Simulation summary

At the HSE06 level, the (100) surface of Ti₂VO₆ in Pnnm, No. 58 (7.0 Å thin film) shows a net magnetic moment μ of 0.1 μB per atom.